aqueous cleavage of the B-N bond of B(OH)2-NHBH2 (a cluster model of boron nitride) by acid hydrolysis with H3O⁺, plus 3 explicit H2O, etchant conc. 1 M, proceeding associatively | ωB97M-V/SMD//B3LYP-D4 (remark: this method missed its lab check; probably too high, as the hydronium must stay beside the bond) | ΔG(separated reactants → reactant complex) at 25 °C 32.8 kJ/mol | ΔG of TS1 for B-O bond formation at 25 °C with respect to the separate reactants 67.9 kJ/mol | ΔG(INT1, adduct) at 25 °C relative to separated reactants 67.7 kJ/mol | free energy of the hydrogen-transfer transition state TS2 with respect to the isolated reactants at 25 °C 103.4 kJ/mol | free energy of intermediate 2 (an adduct) with respect to the isolated reactants at 25 °C 71.1 kJ/mol | Gibbs energy ΔG of the post-reactive complex relative to the reactants at infinite separation (25 °C) 3.5 kJ/mol
hydrolytic cleavage of the silicon–carbon bond of the low-k organosilicate model compound Si(OH)$_2$F-CH$_3$ by H$_3$O⁺ in aqueous acid, plus 3 explicit H2O, etchant conc. 1 M, proceeding associatively | LC-ωPBE-D3(BJ)/SMD//B3LYP-D4 (remark: this method missed its lab check; probably too high, as the hydronium must stay beside the bond) | ΔG(separated reactants → reactant complex) at 25 °C 34.9 kJ/mol | ΔG of TS1 for Si-O bond formation at 25 °C with respect to the separate reactants 70.2 kJ/mol | G(adduct intermediate) − G(separated reactants) at 25 °C 68.7 kJ/mol | ΔG(25 °C) for separated reactants → TS2 (2 H transfers accompanying Si–C cleavage) 192.7 kJ/mol | Gibbs energy ΔG of the post-reactive complex relative to the reactants at infinite separation (25 °C) -40.3 kJ/mol
attack of aqueous F⁻ that breaks the Si–Si bond of the SiGe cluster model Si(GeH$_3$)$_2$(OH)-SiH$_3$, plus 3 explicit H2O, etchant conc. 1 M, proceeding associatively | LC-ωPBE-D3(BJ)/SMD//B3LYP-D4 (remark: this method missed its lab check) | ΔG(separated reactants → reactant complex) at 25 °C 20.8 kJ/mol | ΔG of TS1 for Si-F bond formation at 25 °C with respect to the separate reactants 53.2 kJ/mol | ΔG(INT1, adduct) at 25 °C relative to separated reactants 43.4 kJ/mol | Gibbs free energy of TS2 (Si–Si bond cleavage) relative to the separated reactants at 25 °C 92.1 kJ/mol | G(INT2) − G(separated reactants) at 25 °C (bond broken, new group on the center) 76.6 kJ/mol | Gibbs energy ΔG of the post-reactive complex relative to the reactants at infinite separation (25 °C) -37.9 kJ/mol
aqueous oxidation of the Si-H bond of Si(SiH3)(NH2)(OH)-H (a cluster model of silicon with nitrogen) by HO2⁻, with 3 extra water molecules treated explicitly, 1 mol L⁻¹ etchant, oxidation via a multistep mechanism | DLPNO-CCSD(T)/CBS//B3LYP-D4 plus ωB97M-V/SMD solvation (remark: this method missed its lab check) | ΔG(separated reactants → reactant complex) at 25 °C -4.0 kJ/mol | ΔG of TS1 for Si-O bond formation at 25 °C with respect to the separate reactants 22.1 kJ/mol | G(adduct intermediate) − G(separated reactants) at 25 °C 2.7 kJ/mol | free energy of the second transition state (H–O bond forming, Si–H and O–O bonds breaking, hydrogen transfer) with respect to the isolated reactants at 25 °C 36.9 kJ/mol | Gibbs energy ΔG of the post-reactive complex relative to the reactants at infinite separation (25 °C) -457.1 kJ/mol